ZrRuNiIn [F-43m] / PBEsol / formation enthalpy: -0.36 eV/atom
GaCu2PtSc4(10-10) [R-3m, rhombohedral], t_film = 6.6 Å / vdW-DF3-opt2 (remark: doubtful: it includes the strain energy of another functional's geometry) / surface energy σ: 1.63 J/m2
PtIrTiMg [I-4m2, tetragonal] / WC (remark: doubtful: it includes the strain energy of another functional's geometry) / formation enthalpy: -0.79 eV/atom
PdRh5(110) [P4/mmm, tetragonal], t_film = 7.6 Å / LDA (remark: doubtful: it includes the strain energy of another functional's geometry) / surface energy σ: 2.89 J/m2
In2Cu9Sc [C2/m, monoclinic] / LDA / DOS within ~0.4 eV of EF: 0.474 states/eV per atom
VLaO3, (100) surface slab, ~8 Å thick, outermost O replaced by S / HSEsol / calculated band gap: 1.93 eV
TaZr2Se6 [R-3, rhombohedral], two-dimensional structure, 2-layer / HISS+SOC / calculated band gap: 0.00 eV
Ga5InP6 [R3, rhombohedral], silicon-for-indium substitution (Si_In), on 1 of 4 sublattice sites / PET-OMAD-S (machine-learned potential) / substitutional energy: -0.17 eV